## monoclinic Zn3Ni3(AsO4)4 (#14)
r2SCAN+U results
shear modulus: 38 GPa
Young's modulus: 97 GPa

## KGe3P3 (Pmc21)
r2SCAN meta-GGA results
shear modulus: 15 GPa
Young's modulus: 39 GPa